Computed values

PET-OMAD-S (machine-learned potential) gives SrAuPtSi2 (I-4m2) a cell volume per atom of 19 Å³ per atom.
SevenNet-0 (machine-learned potential) predicts that BiLi2Rb (#59) has a cell volume per atom of 31 Å³ per atom.